Within r2SCAN+rVV10, the reaction iPrOH → C3H7O* + H* (by C-H scission, on the surface's metal atoms; iPrOH = isopropanol) on bare TiN(100) surface (1.16 nm² cell) (remark: this method missed its lab check on barriers; its electronic state is in doubt) is found to have a transition-state energy relative to the adsorbed state of 1.80 eV.

an isolated pair of neutral Ne and Sc atoms (lowest electronic state found, spin-unrestricted) was studied in scalar-relativistic r2SCAN (remark: spin-contaminated, so the true ground state's may differ), where its net number of unpaired spins at a separation of 3 Å equals 1 and its net number of unpaired spins at a separation of 3.25 Å equals 1.

Within harmonic transition-state theory on RPBE//rev-vdW-DF2, the reaction Ru(EtCp)(dmpd)* → Ru(CH3C(CH)CHC(CH2)CH3)(EtCp)* + H* on Ru(0001) precovered with 10.1 H per nm² (1.59 nm² cell, dmpd: 2,4-dimethylpentadienyl) (remark: the search may have missed a lower arrangement of the layer; any barrier to entering the layer is left out; may be too fast, as any rise to the separated fragments isn't counted) is found to have a common logarithm of the reaction probability per surface collision from the gas phase at 300 °C, layer blocking not included of -22.5.

The reaction O-H* + Zr(NMe2)4 → O-Zr(NMe2)3* + HNMe2 (Zr(NMe2)4 = tetrakis(dimethylamido)zirconium) at a full inhibitor layer of acetic acid (bound by AcOH + OH* → C2H3O2* + H2O; 4.5 per nm²), less one molecule per cell, on hydroxylated m-ZrO₂(-111) with 4.5 × 10¹⁴ bridging OH/cm² (1.33 nm² cell) was studied in optB88-vdW//r2SCAN+rVV10 (remark: not checked against measurements), where its ΔEr for forming the adsorbed products from the non-interacting reactants equals -1.76 eV and its reaction energy including product desorption, relative to the separated reactants equals -2.03 eV.

The reaction La* + 3 F* + Zn(C2H5)2(g) → La vacancy + LaF2(C2H5)(g) + ZnF(C2H5)(g) at a top La atom (originally bonded to 9 F) on (0001) surface of LaF₃ (1.33 nm² cell) was studied in r2SCAN+rVV10 (remark: this method missed its lab check on which materials etch), where its net reaction energy per atom removed equals 7.77 eV.

The tungsten interstitial in wurtzite GaN in #186 (net spin 0 μB at charge +4 and 1 μB at charge +3, in a metastable form at charge +4) was studied in DD-r2SCAN, where its configuration coordinate displacement ΔQ for the +4/+3 transition equals 2.83 amu^½ Å and its max. atomic displacement, +4/+3 equals 0.26 Å.

Within r2SCAN+rVV10, h-BN (monolayer, freestanding) with In_B and an adjacent H adatom is found to have a most stable charge state for EF at midgap of -1 e.

Within r2SCAN+rVV10, the band of the rock of CH3 bonded to Si (mixed with the antisymmetric Si-C stretch of CH3 bonded to Si; the 2nd highest in wavenumber of 3 such; 2 modes per cell) at the reacting site after the step O-H* + SiMe3(NMe2) → O-SiMe3* + HNMe2 on hydroxylated bixbyite-phase In₂O₃(111) with 3.4 × 10¹⁴ bridging OH per cm² (1.8 nm² cell) (remark: such values missed their lab check in r2SCAN+rVV10; noisy force constants; the product may have lower forms) is found to have an intensity-weighted centroid of the harmonic frequencies of 746 cm^-1 and a harmonic frequency ω of the deuterated analog (D for H) of 611 cm^-1.

A Ga atom (bonded to 5 O; 3.85 Å from the defect) at an O vacancy (charge +2; the missing O was bonded to 2 In and 2 Zn; nearest metals In at 2.2 Å, In at 2.4 Å, Zn at 2.7 Å, Zn at 2.9 Å and Zn at 3.1 Å) in non-crystalline InGaZnO₄ formed by cooling at 270 kelvin per picosecond was studied in LAK on r2SCAN geometries (remark: such values missed their lab check; a learned potential made the glass), where its ⁷¹Ga QCC (C_Q) equals 15.0 MHz.

Within r2SCAN+rVV10, the 180° domain wall on (010) in polar orthorhombic (Pca21) HfO2 (with the tetragonal pattern reversed and the polar layers in register, which is locally Pbca, strained across the polar axis by -3% along a and 0% along b) (remark: not checked against measurements) is found to have a calculated E_gap (of a single domain, on the supercell's k-mesh) of 4.93 eV, a calculated E_gap (with the walls, on the supercell's k-mesh) of 4.85 eV, a VBM shift relative to a single domain of -0.02 eV and a conduction band offset relative to a single domain of -0.10 eV.

Within PBEsol, hexagonal wurtzite GaN with a cation-site Zn fraction of 4.17% and an anion-site O fraction of 4.17% (stress-free, one quasi-random Ga46Zn2N46O2 cell, single domain) (remark: not checked against measurements) is found to have a piezoelectric stress constant e33 of 0.76 C/m², a piezoelectric stress constant e31 of -0.42 C/m², a piezoelectric stress constant e15 of -0.29 C/m² and an e31,f of -0.61 C/m².

Within ωB97M-V//ωB97X-D3(BJ), the gas-phase dissociation Mg(vinyl)Cl → Mg(vinyl) + Cl (remark: not checked against measurements) is found to have a bond dissociation energy (BDE) at 0 K of 4.95 eV.

CH₃C(CH)OH* -> CH₃C(CH)O* + H* on RhSi(011) with the MnP structure, Si-terminated, in the b < a < c setting was studied in rev-vdW-DF2 (remark: this method missed its lab check), where its activation barrier relative to the adsorbed reactant equals 0.47 eV.

Within HSE06-D3(BJ)//r2SCAN+rVV10, the etch step (*O)3Si(OH) + HF(g) → (*O)2SiF(OH) + *OH (HF breaking the Si-O back bond) on amorphous SiO₂ bearing 2.1 trimethylsiloxy groups and 2.1 OH groups per nm² (at the Si that starts bonded to O at 1.60, O at 1.61, O at 1.62 and O at 1.65 Å, whose 1.60 Å bond breaks, 1.45 nm² cell) (remark: not checked against measurements; one patch of a glass that a learned potential made; one site of one small amorphous model) is found to have a reactant adsorption energy (negative if bound) of -0.42 eV, a ΔE_rxn from isolated reactants to product of 0.62 eV and a reaction energy ΔE at the best site identified (product minus isolated reactants) of -0.56 eV.

Within PBEsol ΔSCF on r2SCAN+rVV10 geometries, a C atom (in CH3; bonded to 3 H, and to Al and 2 Ni of the surface) of reacted ZnMe2 (split into CH3Zn (on Al and Ni) and CH3 (on Al and Ni)) on bare NiAl(110) (coverage 1.08 per nm²) (remark: its lab check passed, but had no case like this; other products may be lower) is found to have a binding energy of the C 1s photoemission line (zero at the Fermi level, calibrated using one measured line) of 284.16 eV.

Within ωB97X-D3(BJ), gaseous iPr-amd⁺ (singlet, rearranged, cation of: the neutral radical of the N,N'-diisopropylacetamidinato ligand) is found to have a minimum internuclear distance r_min(C–H) of 1.093 Å, a shortest C-C distance of 1.479 Å and a minimum internuclear distance r_min(C–N) of 1.246 Å.

Within ωB97M-V//ωB97X-D3(BJ), the formation of the GeI₂⁺/Cl⁻ ion pair in electron collisions with free GeClI₂ molecules (remark: not checked against measurements) is found to have a thermochemical threshold at 0 K of 7.59 eV.

Within rev-vdW-DF2, γ-Ni₃₁Si₁₂ is found to have a maximum phonon frequency without LO-TO splitting of 401 cm^-1, a zero-point energy of 0.042 eV/atom and a phonon entropy at 298 K per mole of formula units of 1167.4 J/(mol K).

Within harmonic transition-state theory on RPBE//rev-vdW-DF2, the reaction Rh(acac)(CO)2* → Rh(CH3C(O)CHC(CH2)O)(CO)2* + H* on Rh(111) precovered with 23.5 B per nm² (1.57 nm² cell, acac: acetylacetonate) (remark: the layer has a lower arrangement that the search missed; the barrier may be too high, as the path starts above the reactants' lowest state; the surface itself rearranges; the search may have missed a lower arrangement of the layer; may be too fast, as any rise to the separated fragments isn't counted) is found to have a log10 of the reactive sticking coefficient at 300 °C of -17.6.

Within r2SCAN, iron incorporated on the lanthanum sublattice in hexagonal La₂O₃ in #164 (in its lowest form at each charge) (remark: the supercell may bias an open shell's anisotropy; not checked against measurements) is found to have a lowest eigenvalue of the elastic dipole tensor in charge state 0 (positive for lattice expansion) of -7.9 eV, an intermediate eigenvalue of the elastic dipole tensor in charge state 0 (positive for lattice expansion) of -7.8 eV and a largest principal value of the elastic dipole tensor in charge state 0 (positive for lattice expansion) of 0.7 eV.

solid Rh(hfac)(C2H4)2 (molecular crystal, space group Pnma, 4 formula units per primitive cell) was studied in r2SCAN-D4//rev-vdW-DF2 (remark: the same calculation in rev-vdW-DF2 missed its lab check on differences between like compounds), where its energy of sublimation in the static-lattice approximation equals 91.5 kJ mol⁻¹, its molar sublimation enthalpy Δ_subH_m(298 K) equals 86.0 kJ mol⁻¹ and its D4 London dispersion contribution to the sublimation energy (no vibrations) equals 56.2 kJ mol⁻¹.

Within HSE06 (partly with r2SCAN force constants) + T-matrix and Boltzmann transport, Gd on C's site in C in Fd-3m (charge -1, no free-carrier scattering) (remark: the same calculation in r2SCAN missed its lab check on dopants that give free carriers; from a small supercell, whose images affect the defect strongly) is found to have a critical defect concentration for a 10% drop in κL at room temperature of 5.1e+17 cm⁻³ and a critical defect concentration for a 50% drop in κL at room temperature of 1.3e+19 cm⁻³.

wurtzite GaN with Zn on 18.8% of the cation sites and compensating vacancies on 6.25% of the N sites (stress-free, one quasi-random Ga39Zn9N45 cell) was studied in r2SCAN (remark: not checked against measurements), where its piezoelectric coupling coefficient kt^2 equals 2.0 %.

Within r2SCAN, Mg/Ti co-substituted wurtzite AlN with cation-site fractions of 8.33% Mg and 8.33% Ti ((0001) film at -3% biaxial strain, one quasi-random Al40Mg4Ti4N48 cell, single domain) (remark: the same calculation in r2SCAN+rVV10 missed its lab check) is found to have an effective piezoelectric coefficient d33,f of a clamped film along the film normal of 2.84 pm/V.